Calculated properties

Task: estimate the TASK result for an O vacancy with added 2 H near the interface of SiO2 on the polar faces of 4H-SiC (model 3) (0.8 Å into the amorphous SiO2 from interface 1, the Si face, (0001), of 4H-SiC against SiO2) (remark: one site in one model; the same calculation in HSE06 missed its lab check).
Answer: (+2/0) charge transition level above the VBM of 4H-SiC 0.42 eV